Calculated properties

* gas-phase oxidative addition Ru(Me-amd)2(CO) + SiH4 → RuH(Me-amd)2(SiH3)(CO), Me-amd: N,N'-dimethylacetamidinate: ωB97M-V//ωB97X-D3(BJ) (remark: this method missed its lab check on transition metals' reaction enthalpies; a species has a lower, rearranged form; the bond is only partly broken in the product) ΔG of reaction at 200 °C and 1 bar -27.0 kJ/mol, ΔG of reaction at 300 °C and 1 bar -11.7 kJ/mol, ΔG of reaction at 400 °C and 1 bar 3.4 kJ/mol